Calculated properties

An O atom (bonded to 2 Ga and 1 Zn; 2.64 Å from the defect) at an O vacancy holding one H (charge -1; as H on metal; the missing O was bonded to 2 In and 1 Ga; nearest metals Ga at 1.5 Å, In at 1.8 Å, In at 2.3 Å, Zn at 3.1 Å and Zn at 3.2 Å) in amorphous InGaZnO4 (cooled at 3 K/ps) was studied in r2SCAN meta-GGA (remark: not checked against measurements; a learned potential made the glass; it may ionize in a larger cell; metals trap two of the electrons, and in HSE06 such forms are almost never as stable as charge +1; without the cell's charged background, about 0.2 eV higher per unit of positive charge; with the core hole its sign may differ), where its initial-state O 1s binding-energy shift (relative to its element's mean in the defect-free film) equals 0.00 eV and its initial-state O 1s binding-energy shift (relative to the same atom without the defect) equals -0.12 eV.